r2SCAN+rVV10 predicts that hexagonal CsZnSb (P6_3/mmc) has a magnetization M of 0.00 μ_B/atom.

r2SCAN+rVV10 gives monoclinic NbTe3I (C2/c) a density ρ of 5.96 g/cm^3, a ΔE vs. competing phases of 37 meV atom⁻¹ and a crystal binding energy relative to isolated atoms of 3.55 eV per atom.

r²SCAN gives orthorhombic Ca3B7C11 (Amm2) a volume per atom of 11.6 A^3/atom.

DD-r2SCANH with spin-orbit coupling predicts that monoclinic Hg3V2O6 (C2/m) has a theoretical E_gap of 1.29 eV.

r2SCAN's bands fitted to HSE06's (with spin-orbit coupling) predicts that monoclinic Cd2Te3O8 (C2/c) (temperature: 900, bands: hse06, carriers: holes, doping: 19) has an input bandgap (HSE06+SOC) of 4.69 eV.

r2SCAN+rVV10 predicts that hexagonal ZnB4N4 (P-6m2) has a volume per atom of 9.8 A^3/atom.

r²SCAN predicts that trigonal Sc3Ti3Fe5Cu3Sn4Sb2 (P3m1) has a volume per atom of 17.2 A^3/atom.

r²SCAN gives orthorhombic MnRuSn(201) (Pnma) a surface energy per unit area of 1.28 J/m2.

r²SCAN predicts that Na3HTe (P63/mmc) has a shear modulus of 16 GPa and a Young's modulus of 40 GPa.

r²SCAN predicts that AuIr3O8 (Cmmm) has a magnetization M of 0.00 μ_B/atom.

r²SCAN predicts that orthorhombic Th2CoB10 (Pbam) has a heat of formation of -0.65 eV per atom.

r²SCAN gives stannite-type Cu2ZnSiTe4 a volume per atom of 26.6 A^3/atom.